DFT results

hydroxylated bixbyite In2O3(111), with 3.4 bridging OH per nm², surface In atom (bonded to 5 O; 1.4 Å below the adsorbate-free surface's top heavy atom) beside reacted HCl (split into Cl (on In) and H (on O)), coverage 0.56 per nm² by r2SCAN ΔSCF on r2SCAN+rVV10 geometries (remark: its lab check passed, but had no case like this; other products may be lower) → In 3d5/2 binding energy shift relative to the substrate peak 0.35 eV, initial-state term of ΔEB(In 3d5/2) relative to the substrate line 0.29 eV, ΔBE_final(In 3d5/2) vs. substrate peak 0.06 eV